Computed values

## interstitial-type O defect near the boundary of non-crystalline Al$_{2}$O$_{3}$ on non-crystalline InGaZnO$_{4}$, distance to interface 1 = 2.3 Å, in a-InGaZnO$_{4}$, CN(O) = 2 at q = +2, CN(Ga) = 2 and CN(Zn) = 1 at q = -2
r2SCAN results
remark: one site in one model; the defect moves or rebonds away from this site; not converged with the cell's size; the same calculation in HSE06 missed its lab check
Hubbard U of the defect level, U_eff, with q = 0 as the middle charge state: 0.86 eV

## gaseous PbOCl2, name: dichlorooxolead
ωB97M-V//ωB97X-D3(BJ) results
energy of the optimised cation relative to the vertically ionised molecule: -0.39 eV
E(anion, optimized) − E(anion, neutral geometry): -1.58 eV

## amorphous In-Ga-Zn oxide (In:Ga:Zn = 1:3:2), O atom (bonded to 1 In, 1 Ga and 2 Zn; 2.45 Å from the defect) at an O vacancy (charge +2; the missing O was bonded to 2 In and 2 Zn; nearest metals In at 2.0 Å, In at 2.2 Å, Zn at 2.7 Å, Zn at 3.2 Å and Zn at 3.7 Å)
r2SCAN results
remark: such values missed their lab check; a learned potential made the glass; the sign means little, as η is near 1
¹⁷O quadrupolar coupling constant C_Q: -3.43 MHz
electric field gradient asymmetry parameter: 0.91

## amorphous 10:1:1 indium-gallium-zinc oxide, In atom (neighbours O at 2.01, 2.04, 2.11, 2.37 and 2.40 Å; nearest metal In at 3.06 Å; 2.48 Å from the defect) at an O vacancy (charge +2; the missing O was bonded to 3 In; nearest metals In at 2.3 Å, In at 2.5 Å, In at 3.0 Å, In at 3.2 Å and In at 3.5 Å)
HSE06 on r2SCAN geometries results
remark: such values missed their lab check, which had only other elements; a learned potential made the glass
¹¹⁵In quadrupole coupling C_Q (eQV_zz/h): -432 MHz
electric field gradient asymmetry parameter: 0.28

## displacement of H$_{2}$O from neutral [SnCl$_{4}$(H$_{2}$O)$_{2}$] by Cl⁻ in water to give the [SnCl$_{5}$(H$_{2}$O)]⁻ anion
ωB97M-V/SMD//B3LYP-D4 with no outer waters results
remark: this method missed its lab check; the method's mean absolute error on like measurements is 8.1 log units
log K for binding at 25 °C: 10.3
standard reaction Gibbs energy at 25 °C: -59.1 kJ/mol

## hawleyite (cadmium(II) sulfide), substitutional C on the S site
r2SCAN with HSE06 band edges results
zero-phonon transition energy for hole capture by the q = -1 defect: 1.15 eV
Franck–Condon shift for hole capture at charge -1: 0.40 eV
avg. phonon energy (h⁺ capture at q = -1): 21 meV
lower bound on the electron–phonon coupling strength (Huang–Rhys S) for hole capture at defect charge -1: 19.4
classical barrier ΔE$_{b}$ for non-radiative hole capture in the -1 charge state: 0.35 eV
spectral width of the emission at T = 300 K (h⁺ capture, initial q = -1): 0.35 eV

## fluorine-passivated Si(100)-2×1 surface with a single F on every dimer atom, surface F atom (bonded to Si of the adsorbate; 0.3 Å above the adsorbate-free surface's top heavy atom) beside reacted SiHCl3 (split into Cl2FHSi (with F from the slab, with no bond to the surface) and Cl (on Si)), surface coverage 0.85 nm⁻²
r2SCAN ΔSCF on r2SCAN+rVV10 geometries results
remark: its lab check passed, but had no case like this; other products may be lower
F 1s binding energy (referenced to the vacuum level of the adsorbate-free surface, calibrated to one measured line): 692.28 eV

## N substitutional at the Se site of freestanding single-layer 1T-PtSe$_{2}$
HSE06 results
remark: the carrier is lower when delocalised; such values missed their lab check
(0/+) charge transition level above the VBM: -0.34 eV
(0/+) charge transition level below the CBM: 2.32 eV
vacuum-referenced (+1/0) charge transition level: -6.47 eV

## CH$_{3}$F adsorbed on Si-terminated TiSi$_{2}$(111) (Strukturbericht C54)
optB88-vdW//rev-vdW-DF2 results
remark: the same calculation in rev-vdW-DF2 missed its lab check on binding energies
adsorption free energy in the harmonic approximation at 200 °C and 10 Pa: 0.72 eV
adsorption free energy in the harmonic approximation at 300 °C and 10 Pa: 0.91 eV
adsorption free energy in the harmonic approximation at 400 °C and 10 Pa: 1.09 eV

## bare W(110) surface, Cl atom (bonded to 3 W of the surface) of the adsorbed product of the step SiH2Cl2 → SiH2Cl* + Cl*, surface coverage 0.88 nm⁻²
PBEsol ΔSCF on r2SCAN+rVV10 geometries results
remark: not checked against measurements; the product may have lower forms
BE(Cl 2p3/2) + Φ(adsorbate-free surface) − BE(Cl 2p3/2, Cl bonded to Si in SiH$_{2}$Cl$_{2}$ gas): -1.85 eV

## gas-phase reaction B(NEtMe)3 → B(NHMe)(NEtMe)2 + C2H4
CCSD(T)//PBE0-D3(BJ) results
remark: not checked against measurements
ΔH^‡(298 K), single step: 289.2 kJ/mol

## gaseous BH3(NHMe2), name: (dimethylamine)trihydridoboron
PBE0-D3(BJ)//ωB97X-D3(BJ) results
remark: not checked against measurements
ionization energy without geometry relaxation: 10.15 eV
adiabatic ionization energy: 8.68 eV

## the aqueous conversion of [In(C2H3O2)(OH)(H2O)4]⁺ (octahedral, singlet, ligand bound by 1 carboxyl O) to [In(C2H3O2)(OH)(H2O)3]⁺ (octahedral, singlet, ligand bound by 2 carboxyl O), balanced by liquid water; ligand, in any protonation state: acetate
r2SCAN-D4/SMD//B3LYP-D4 with no outer waters results
remark: not checked against measurements
ΔG°(25 °C): -1.3 kJ/mol

## loss of one Cl atom from adsorbed SiClOH to the surface, forming SiOH* and Cl*, on Si-terminated WSi$_{2}$(112) in the tetragonal phase
harmonic transition-state theory on optB88-vdW//rev-vdW-DF2 results
remark: the same calculation in rev-vdW-DF2 missed its lab check on barriers
log10 of the forward rate constant in s⁻¹ at 200 °C: 8.9
log10 of the forward rate constant in s⁻¹ at 300 °C: 9.6
log10 of the forward rate constant in s⁻¹ at 400 °C: 10.1

## pristine Cu(111), reaction HfCl4 → HfCl3* + Cl* at a full inhibitor layer of butylphosphonic acid (bound by BuPO3H2 → PC4H10O3* + ½ H2; 5.4 per nm²), surface cell area 1.48 nm²
optB88-vdW//r2SCAN+rVV10 results
remark: not checked against measurements; the inhibitors move aside, over an unknown barrier; the top may be a constrained point on the way into the layer
apparent activation energy relative to the separated reactants: 2.99 eV
ΔE‡ shift of the TS level by the inhibitor (inhibited − uninhibited, best site on each): 3.69 eV

## gas-phase dissociation TaCl4(dmae)⁻ → TaCl3(dmae)⁻ + Cl, dmae: 2-dimethylaminoethoxo
ωB97M-V//ωB97X-D3(BJ) results
remark: not checked against measurements
E$_{diss}$ at 0 K: 4.84 eV

## MeSH adsorbed on bare Mo(110), molecular adsorption, coverage 0.89 nm⁻²
RPBE results
remark: at best metastable, as a reacted form is lower in r2SCAN+rVV10
d$_{min}$(S_ads-Mo_surf): 2.47 Å

## W-site Cd in free-standing 2H-WSe$_{2}$ single layer
HSE06 results
remark: the spin is unsure; such sites, shapes and spins missed their lab check
overall spin moment when the charge is 0: 2 μB
overall spin moment when the charge is -1: 3 μB
overall spin moment when the charge is -2: 2 μB

## aqueous cleavage of the Ga-O bond of Ga(OH)2(H2O)-OZn(OH)(H2O)2 (a cluster model of an oxide of In, Ga, Zn or Sn, such as IGZO or ITO) by water, microsolvated by 3 additional waters, hydrolysis in pure water
PBE0-D3(BJ)/SMD//B3LYP-D4 results
remark: this method missed its lab check; includes the metal's uptake of water; the metal may hold too few waters; forms with a further bridge, which can be much lower, were left out
G(reactant complex) − G(separated reactants) at 25 °C: -11.2 kJ/mol
ΔG(separated reactants → TS) at 25 °C for Ga–O rupture: 39.4 kJ/mol
G(product complex) − G(separated reactants) at 25 °C: -8.7 kJ/mol

## gas-phase ion-pair formation e⁻ + InMe2(OH) → InMe(OH)⁺ + CH3⁻ + e⁻
PBE0-D3(BJ)//ωB97X-D3(BJ) results
remark: not checked against measurements
0 K thermochemical threshold energy: 9.26 eV

## bare hexagonal La2O3(0001), N atom (in C2H6N; bonded to 2 C, and to 2 La of the surface) of the adsorbed product of the step Hf(NMe2)4 → Hf(NMe2)3* + NMe2*, coverage 0.83 per nm²
r2SCAN ΔSCF on r2SCAN+rVV10 geometries results
remark: not checked against measurements; the product may have lower forms
initial-state N 1s CLS vs N bonded to 2 C and Hf in Hf(NMe2)4(g): 0.01 eV

## low-density amorphous InGaZnO$_{4}$ (5.24 g/cm³), O atom (of a hydroxyl; neighbours In at 2.12 Å (which has 5 O), In at 2.19 Å (6 O); H at 0.969 Å; 0.97 Å from the defect) at an O vacancy holding two H (charge +2; as one H on metal and a hydroxyl; the missing O was bonded to 2 In and 1 Ga; nearest metals Ga at 1.8 Å, In at 2.3 Å, In at 2.4 Å, Ga at 3.2 Å and In at 3.4 Å)
HSE06 on r2SCAN geometries results
remark: such values missed their lab check; a learned potential made the glass; the sign means little, as η is near 1
¹⁷O quadrupolar coupling constant C_Q: 7.11 MHz
electric field gradient asymmetry parameter: 0.85

## the gas-phase ion-pair formation e⁻ + In(C5Me5)Me → InMe⁺ + C5Me5⁻ + e⁻
B2GP-PLYP-D3(BJ)//ωB97X-D3(BJ) results
remark: not checked against measurements
0 K thermochemical threshold energy: 7.12 eV

## SrTiO$_{3}$ perovskite, (110) film at +1% biaxial strain, space group Cc, pseudocubic axes a ≤ b, single domain at 0 K and fixed strain
r2SCAN+rVV10 with PBEsol's Born charges and ε∞ results
remark: this method missed its lab check; seems to include a switch that may be irreversible; the cell is polar, so this may be a frozen ferroelectric's response; its symmetry isn't settled; omits the quantum motion that keeps real SrTiO3 non-polar
large-signal out-of-plane permittivity over ±1 MV/cm: 261
out-of-plane induced polarization at 1 MV/cm (stiffer sense): 14.22 μC/cm²
out-of-plane W$_{st}$ at 1 MV/cm (stiffer field polarity): 5.30 J/cm³

## nickel monoaluminide (NiAl) (Pm-3m), Cl bound to the Al vacancy, Cl coordinated by 8 Ni and 5 Al, vacancy formation energy included, Cl referenced to Cl$_{2}$ gas and removed Al to elemental Al
r2SCAN+rVV10 on rescaled r2SCAN geometries results
remark: not checked against measurements
E$_{sol}$ (no ZPE): 3.94 eV
energy of dissolution (r2SCAN ZPVE included): 3.95 eV

## gas-phase dissociative electron attachment e⁻ + GeMeBr2 → GeBr2⁻ + CH3
B2GP-PLYP-D3(BJ)//ωB97X-D3(BJ) results
remark: not checked against measurements
0 K thermochemical threshold energy: -0.31 eV

## zincblende Ge$_{0.5}$Si$_{0.5}$, substitutional Br on the Ge site, ordered model, q = +1, n$_{def}$ = 1×10²⁰ cm⁻³, without phonon-carrier scattering
r2SCAN + T-matrix and Boltzmann transport results
remark: this method missed its lab check on dopants that give free carriers; rough, as its electronic state depends on the k-points; the real, disordered material conducts heat much less well; rough, as an atom is too loosely held to be harmonic
average defect scattering rate of 0.5 THz phonons from mass contrast alone: 9.8e-05 ns⁻¹
average defect scattering rate of 1 THz phonons from mass contrast alone: 0.0017 ns⁻¹
average defect scattering rate of 1.5 THz phonons from mass contrast alone: 0.010 ns⁻¹
average defect scattering rate of 2 THz phonons from mass contrast alone: 0.048 ns⁻¹
average defect scattering rate of 3 THz phonons from mass contrast alone: 0.78 ns⁻¹
average defect scattering rate of 4 THz phonons from mass contrast alone: 0.93 ns⁻¹

## (0001) surface of β-Si$_{3}$N$_{4}$ with NH$_{2}$ and NH coverages of 6.0 and 6.0 nm⁻², Cl atom (in Cl2H2NSi; bonded to Si; one of 2 alike) of the adsorbed product of the step N-SiCl3* + NH3 → N-SiCl2(NH2)* + HCl (earlier: SiCl4 binds at N-H and loses Cl as HCl), surface coverage 0.67 nm⁻²
r2SCAN+rVV10 results
remark: the product may have lower forms
chlorine–silicon bond length: 2.08 Å
height along the surface normal, measured from the adsorbate-free slab's topmost heavy atom: 2.5 Å

## freestanding AlN thin film with (110) surfaces and 6 cation layers derived from the Fm-3m rocksalt structure, clean slab
r2SCAN+rVV10 results
remark: not checked against measurements; the k-mesh can miss a band edge
ionisation energy I (mean of top and bottom faces): 4.76 eV
electron affinity referenced to the mean vacuum level of the two surfaces: 3.29 eV
calculated electronic band gap (counting any surface states): 1.47 eV

## ordered Hf$_{0.5}$Zr$_{0.5}$O$_{2}$ (Pc), complex of substitutional Ta on the Hf site and the O self-interstitial, polar orthorhombic phase, Hf and Zr in alternate (001) planes, charge +1, at a 3-fold site of O, C1 symmetry, atom: the defect's O, with 1 O, 2 Zr and 1 Hf as neighbours
r2SCAN results
ω$_{E}$ (stiffest axis, all other atoms clamped): 701 cm⁻¹
ν̃_E (intermediate-stiffness axis, all other atoms fixed): 556 cm⁻¹
single-atom vibrational frequency in the softest direction with all other atoms frozen: 289 cm⁻¹

## amorphous silicon oxycarbide with 9% C and no H (modelled as Si42C10O64), reaction Si-C + H2O → Si-OH + H-C of one molecule with one Si-C bond, at one 2.05 Å bond picked for a low transition state, with the attacked Si bonded to 2 O and 2 C, and the leaving C to 4 Si at angles of 100°, 101° and 113° to the bond
r2SCAN on r2SCAN+rVV10 geometries results
remark: the same calculation in r2SCAN+rVV10 missed its lab check on reaction energies; the glass is a bond-switching model
ΔE$_{rxn}$ (vs. free molecule + empty glass, negative = favourable): -0.89 eV

## the gas-phase ion-pair formation e⁻ + OsH → Os⁺ + H⁻ + e⁻
CCSD(T)//ωB97X-D3(BJ) results
remark: not checked against measurements
0 K thermochemical threshold energy: 10.11 eV